DFT results

compound; system; theory; remark; log₁₀ of the uptake-rate ratio of NiSi(010) to HfO₂ at 150 °C; log₁₀ of the uptake-rate ratio of NiSi(010) to HfO₂ at 250 °C; log₁₀ of the uptake-rate ratio of NiSi(010) to HfO₂ at 350 °C
bare NiSi(010), in the setting Pnma, whose b is the shortest axis versus amorphous HfO2 with 6.7 OH per nm²; initial uptake of tetrakis(dimethylamido)hafnium with no inhibitor, precursor at 10 Pa; transition-state theory on r²SCAN+rVV10 (no better than guessing on published processes); "this method missed its lab check on sticking probabilities; first steps on ideal surfaces, not a film's selectivity; one patch of a glass that a learned potential made; the slab has a lower form; this approach missed its lab check on selectivity; uptake on NiSi(010) may be too high"; 0.0; 0.0; 0.0